{"compound": "tetragonal LaPd2O4(211)", "space_group": "I41/a, tetragonal", "method": "DFT (r2SCAN)", "adsorption energy of whole H2 in r2SCAN [eV]": -0.72}
{"compound": "Ti3Zn2O", "space_group": "P4132", "system": "(221) surface", "method": "DFT (r2SCAN)", "adsorption energy of whole H2 in r2SCAN [eV]": -0.39}